DFT results

RbK2TlBr4 [P2/m], +3.6% biaxial strain in the (001) plane / r2SCAN / static relative permittivity: 8.5
triclinic Bi4O7 [P-1, triclinic], (100)-plane biaxial strain: -1.5% / r2SCAN / static relative permittivity: 33.6